DFT results

| compound | space group | system | theory | result | measured |
|---|---|---|---|---|---|
| MgBe₂B₂C | No. 139 | - | DFT-LDA | 1/α at 30.4 nm (TDDFT) 71.5 nm; 1/α at 58.4 nm (TDDFT) 16.4 nm; reflectivity at 30.4 nm (TDDFT) 0.37 %; reflectivity at 58.4 nm (TDDFT) 13.5 % | - |
| BaAl₂Ge₂ | No. 139 | - | linear response in PBEsol | electron-phonon coupling parameter λ_el-ph 0.32 | - |
| RbBiO2 | C2/c | - | a calculation of effective masses (r2SCAN on HSE06's structure, without spin-orbit coupling) | average hole effective mass (r2SCAN) 2.09 m_e; electron density-of-states effective mass 1.30 m_e; smallest principal value of the conduction-band effective mass tensor 0.63 m_e; effective electron mass m_n* in the direction of largest mass 2.38 m_e; interband spacing to the next-higher band at the electron band edge 1.34 eV; density of states effective mass of holes m_dh 2.84 m_e | - |
| LaMgAg | P-62m | - | r²SCAN | formation energy per atom -0.3 eV per atom | - |
| BaTl | No. 221 | - | HSE | calculated band gap E_g 0.0 eV | - |
| ThTiGe₃ | No. 194 | - | r²SCAN | density 8.35 g/cc; energy relative to competing phases -16 meV per atom; cohesive energy E_c 5.14 eV per atom; total density of states (TDOS) at E_F 0.53 per eV per atom | - |
| CaBiO₂Br | No. 107 | - | r²SCAN | low-frequency dielectric constant 17 | - |
| 6H-SiC | P63mc | - | r2SCAN+rVV10, averaged at 300 K | average hole effective mass 1.20 m_e | hole mass 1 m_e (6H) |
| LiPbSb | No. 216 | - | the learned potential PET-MAD, at its own relaxed structure and not DFT's | volume V from ML-potential-only geometry optimization 25.78 Å³ per atom; ΔE_f (MLIP-only relaxation) -0.303 eV per atom; energy above the hull after geometry optimization with a machine-learning force field alone 76 meV per atom | - |
| Ca2TlIn3 | P3m1 | - | r2SCAN, for the best-conducting or the mean polarisation | interband onset energy (interband ε₂ = 1, best-conducting or average polarisation) 0.33 eV; first plasmon energy E_p (best-conducting or mean polarisation) 11.32 eV | - |
| bulk Janus 3R-MoSeS | - | - | r2SCAN+D4 | density 5.93 g/cc; energy relative to competing phases 7 meV per atom | - |
| ScTiN2 | R-3m | wavelength: 555, thickness: 200 | GGA-PBEsol | b* 2; C* (CIE L*C*h) 7; solar absorptance of a flat surface 47 %; light transmittance τ_v of a layer of thickness 200 nm under daylight illumination 1 %; width of the hyperbolic energy window 0.00 eV; absolute reflectance anisotropy between polarizations at 555 nm 2 points | - |
| CaZn2AsP | Pnma | - | r²SCAN | magnetization M 0.0 μB/atom | - |
| Ca₂TiGeO₆ | No. 11 | - | HSE | calculated band gap E_g 4.6 eV | - |
| MoPN | No. 156 | - | r²SCAN | magnetization M 0.0 μB/atom | - |
| TiH | No. 225 | - | r²SCAN | density 4.46 g/cc; energy relative to competing phases 57 meV per atom; cohesive energy E_c 3.87 eV per atom; total density of states (TDOS) at E_F 0.78 per eV per atom | - |
| TlPb₂Bi | No. 139 | - | r2SCAN+rVV10 | formation energy per atom 0.0 eV per atom | - |
| ZrSeS₂ | No. 6 | - | HSE06+D3 | calculated smallest direct band-gap energy E_g,dir 1.43 eV; density 4.74 g/cc; energy relative to competing phases 11 meV per atom | - |
| Li₂CdMnF₆ | No. 146 | - | r2SCAN+U | formation energy per atom -2.9 eV per atom | - |
| La2AsI2 | P-3m1 | - | PBEsol with the coupling to phonons | Sommerfeld coefficient 5.04 mJ/(mol K²) | - |
| AlOBr | No. 59 | - | r2SCAN+rVV10 | volume per atom 16 Å³ per atom | - |
| NaLiSe | No. 62 | - | GGA-PBE | formation energy per atom -1.2 eV per atom | - |
| gamma-PdCl₂ | - | - | r2SCAN+rVV10 | calculated Kane energy at the minimum direct band gap 0.00 eV | - |
| K₂CuAs | No. 63 | - | HSE06 with spin-orbit coupling | calculated band gap E_g 1.8 eV | - |